{"formula": "Sn2Ge3SSe4", "sg": "Cm", "case": "+1% biaxial strain in the (001) plane, other dimensions held", "xc": "DFT (PBEsol)", "strain energy E_s [meV/atom]": 1.676, "mean biaxial stress (tension positive) [GPa]": 1.248}
{"formula": "rhombohedral ordered In₀.₆Al₀.₄As₀.₄Sb₀.₆", "sg": "R3m, #160", "case": "+2% isotropic strain within the (0001) plane", "xc": "DFT (PBE)", "strain energy E_s [meV/atom]": 7.063, "mean biaxial stress (tension positive) [GPa]": 1.775}
{"formula": "CoNiO2", "sg": "R-3m", "case": "+2.4% biaxial strain in the (11-20) plane", "xc": "SevenNet-l3i5 (machine-learned potential)", "remark": "doubtful: it relaxed to a cell whose proportions differ from the given one's by over 8%", "strain energy E_s [meV/atom]": 7.640, "mean biaxial stress (tension positive) [GPa]": 5.112}
{"formula": "delta′-NbN", "sg": "P6₃/mmc, #194", "case": "+2.4% isotropic strain within the (0001) plane", "xc": "PET-MAD-S 1.6 (machine-learned potential)", "strain energy E_s [meV/atom]": 23.61, "mean biaxial stress (tension positive) [GPa]": 14.21}